crystal & symmetry & system & theory & result & observed \\
\hline
CaMn3Ge & I4/mmm & - & r²SCAN & V/N 18.9 Å³/atom & - \\
Nb2Mn3Be (11-23) surface & No. 166 & nonmagnetic calculation & PBEsol & γ_surf 3.16 J m-2 & - \\
Li2Hf2RhPtAlSn & R3m & - & HSE06 & calculated E_gap 1.74 eV & - \\
NbV3Cr4Al4 & No. 99 & - & r²SCAN+DMFT at 600 K with a fixed double counting, paramagnetic & band gap of the paramagnetic state from DMFT 0.0 eV; mass enhancement m*/m from DFT+DMFT 1.33; DMFT Sommerfeld coefficient per mole of formula units 24.0 mJ/(mol K²); equal-time local moment from DMFT 1.97 μ_B; DMFT persistent local moment 0.30 μ_B & - \\
Fe4AlGeSi4 & P4/mmm & - & r²SCAN & compression modulus 197 GPa & - \\
NaLaAu2As2 & No. 58 & - & r²SCAN & calculated E_gap 0.00 eV & - \\
Sr2MnN3 & No. 63 & - & HSE06 & calculated E_gap 0.85 eV & - \\
Ta2Fe3Co & No. 194 & - & r²SCAN & total magnetic moment per atom 1.37 μB per atom & - \\
SnGeS3 & Pnma & (102) surface & r²SCAN+rVV10 & γ_surf 0.24 J m-2 & - \\
LaMoN3 & No. 40 & - & a fit to the RPA's screening (on r²SCAN's bands) & screening wave vector 1.44 Å⁻¹ & - \\
defect chalcopyrite ZnGa2Te4 & I-4 & - & HSE06 & calculated E_gap 1.80 eV & band gap = 1.35 eV (defect chalcopyrite, 298 K, structure assignment uncertain) \\
Sn3SbAs & No. 166 & - & r²SCAN+rVV10 & formation enthalpy -0.03 eV atom⁻¹ & - \\